## gas-phase DEA reaction GeCl3I + e⁻ → GeCl2I + Cl⁻
ωB97M-V//ωB97X-D3(BJ) results
remark: not checked against measurements
0 K thermochemical threshold energy: 0.07 eV

## reaction Mo((CH3)3CN)2(N(CH3)2)2* + O* → Mo((CH3)3CN)2(CH3NCH2)(N(CH3)2)* + OH* on Mo(321)
optB88-vdW//rev-vdW-DF2 results
remark: this method puts whole depositions too far uphill
energy change of the surface reaction, each species adsorbed on its own: -0.55 eV